{"formula": "Cu1 Pd1 Sc2", "sg": "Fm3̄m", "case": "neutral Va(Pd) defect, 32 atoms/cell", "xc": "r²SCAN+rVV10", "average DOS within approximately ±0.4 eV of the Fermi level [states/eV per atom]": 0.694}